DFT results

Compound, Space group, System, Functional, Result
CuCoNiW, F-43m, -, GGA-PBEsol, formation energy 0.11 eV atom⁻¹
MnMgRb2F6, Fm-3m, ferromagnetically ordered, MS2, net spin moment 0.50 μB per atom